First-principles data

* D022 Al3Ti(112) / 7.3 Cl atoms per nm² / D022 Al3Ti(112) junction, stacking from bottom to top, close-packed rows parallel, leads aligned: DFT-r2SCAN (remark: an idealized interface) net areal charge of the Cl from Bader (QTAIM) partitioning -5.6 e/nm²
* the fcc Rh(111) / 12.4 Cl atoms per nm² / fcc Rh(111) junction, listed from the bottom up, close-packed rows parallel, the two leads twinned: DFT-r2SCAN (remark: an idealized interface) net areal charge of the Cl from Bader (QTAIM) partitioning -5.0 e/nm²
* bcc-W(001)/Cl/bcc-W(001) with an interfacial Cl areal density of 8.3 nm⁻², lower layer first, close-packed rows parallel: DFT-r2SCAN (remark: an idealized interface) net areal charge of the Cl from Bader (QTAIM) partitioning -5.8 e/nm²